Calculated properties

interstitial H in amorphous Sn-Zn oxide (Sn:Zn = 1:2), 154-atom sample no. 5; DD-PBE0 (remark: a learned potential made the glass; not checked against measurements); charge transition level ε(+1/-1) below the CBM using the lowest-energy site of each charge state (-1 state restricted to the hydride) -0.38 eV; thermodynamic (+1/-1) level measured downwards from the conduction band minimum, with the site optimized separately for each charge state 0.29 eV
surface step CHNH* → CH* + NH* on aluminum/copper-terminated η2-CuAl(001), cell axes b < c < a; r²SCAN+rVV10//rev-vdW-DF2 (remark: the same calculation in rev-vdW-DF2 missed its lab check); Ea from the adsorbed reactant 1.72 eV
monoclinic ZrO2 (P21/c), Pd on Zr's site, net spin 2 μB at charge +2 and 1 μB at charge +1, in a metastable form at charge +1; HSE06 hybrid DFT (remark: the same atoms are lower as another defect; the host also self-traps holes; from an extrapolated curve; such barriers missed their lab check, and real ones can be far lower); Marcus-theory energy barrier to hole capture, initial charge +1 0.07 eV
clean Ta(110), band of the C-C stretch of CH bonded to two C and Ru (mixed with the bend of CH bonded to two C and Ru; the higher in wavenumber of 2 such; 2 modes per cell) at the reacting site after the step RuCp2 → Ru(C5H5)* + C5H5*, cell area 1.2 nm²; r²SCAN+rVV10 (remark: the product may have lower forms); average length of the stretching bonds 1.423 Å; interatomic force constant along the bond axis, from the Cartesian Hessian 27.8 eV/Å²; contrib. of named motion to band 79 %
zinc-blende indium antimonide, Sc substituting for In (Sc_In), atoms exchanged with reservoirs of the pure elements; HSE06 hybrid DFT (remark: an unsure finite-size correction; a hybrid suits this metal reservoir poorly; not checked against measurements); defect formation energy at mid-gap -0.60 eV; lowest-formation-energy charge state at midgap 0.00 e; defect formation energy ΔHD,q (q = 0, EF = EV) -0.60 eV
interstitial O near the interface of SiO2 on Si3N4, 0.5 Å into the amorphous SiO2 from interface 2, bonded to 2 Si at charge +2, bonded to 2 Si at charge -2; HISS (remark: one site in one model; includes a wider rearrangement of the stack; its depth differs with its charge; the same calculation in HSE06 missed its lab check); (0/-2) charge transition level above the VBM of amorphous Si₃N₄ 2.01 eV
the reaction Co(cyclo[C(CHCH3)CHCHCHCH])(EtCp)* → Co(EtCp)* + cyclo[C(CHCH3)CHCHCHCH]* on Co(0001); optB88-vdW//rev-vdW-DF2 (remark: the same calculation in rev-vdW-DF2 missed its lab check; an adsorbate's ring lies on the surface, and has nearly left its metal); Ea from the adsorbed reactant 0.97 eV
gold (Fm3̄m, No. 225), gallium on a gold site at a coherent twin boundary (CTB) on (111), relative to the bulk site; PBEsol on rescaled r²SCAN geometries (VASP) (remark: not checked against measurements); E_seg (hexagonal stacking, 0.0 Å from the fault midplane) -0.035 eV; E_site at d = 2.4 Å from the fault center (cubic layer) -0.025 eV
low-k organosilicate glass (SiCOH) with a 1:3 CH3:Si ratio (Si₃₀C₁₀O₅₅H₃₀ supercell), reaction Si-CH3 + H2S → Si-SH + CH4 of one molecule with one Si-CH3 bond, one bond selected for low ETS, r = 1.84 Å, θ(Si–C–X) = 111°/111°/111°, nearest neighbors of attacked Si: 3 O and 1 C, of leaving C: 3 H and 1 Si; r²SCAN on r²SCAN+rVV10 geometries (remark: barely checked against measurements; the glass is a bond-switching model; probably about 0.2 eV too low, to judge by coupled cluster on molecules); transition state energy ETS (referenced to the free gas and pristine glass) 2.31 eV; activation energy relative to the molecule's lowest-energy state next to the bond 2.46 eV
a-InGaZnO (In:Ga:Zn = 3:1:1), In atom (with a share of the trapped electrons; neighbours O at 2.14, 2.27, 2.28, 2.37 and 2.38 Å; nearest metal Zn at 2.76 Å; 1.83 Å from the defect) at an O vacancy (charge 0; the missing O was bonded to 2 In and 2 Zn; nearest metals Zn at 1.6 Å, Zn at 1.8 Å, In at 1.8 Å, In at 2.5 Å and Zn at 3.7 Å); r2SCAN meta-GGA (remark: a learned potential made the glass); increase in s-electron count within the atomic sphere relative to the same atom without the defect 0.07
iridium (Fm3̄m, No. 225), cleavage fracture on a (111) plane decorated with As_Ir substitutional defects, arsenic sheet concentration 3.91/nm², equivalent to 1 in every 4 primitive planar cells, neutral supercell, split at an interlayer distance of 2.22 Å and then relaxed, As on the exposed face; r2SCAN meta-GGA; Bader charge on As 0.30 e; minimum As-Ir distance 2.459 Å; height h_As above the highest host surface atom 0.64 Å
a-InGaZnO (In:Ga:Zn = 1:3:2), Ga atom (neighbours O at 1.82, 1.85 and 1.85 Å; H at 1.67 Å; nearest metal Ga at 2.98 Å; 1.67 Å from the defect) at an O vacancy holding one H (charge +1; as H on metal; the missing O was bonded to 3 Ga; nearest metals Ga at 1.8 Å, Ga at 1.8 Å, Ga at 3.3 Å, Ga at 3.4 Å and Ga at 3.4 Å); LAK on r²SCAN geometries (remark: such values missed their lab check; a learned potential made the glass); C_Q(⁷¹Ga) -13.5 MHz; η (EFG) 0.57